{"compound": "barium zirconium telluride (BaZrTe3)", "space_group": "P63/mmc", "method": "PET-MAD-S 1.6 (machine-learned potential)", "heat of formation [eV atom⁻¹]": -1.4}
{"compound": "intermetallic NiCuAl", "space_group": "Imm2", "method": "DFT-PBEsol", "remark": "doubtful: it includes the strain energy of another functional's geometry", "heat of formation [eV atom⁻¹]": -0.3}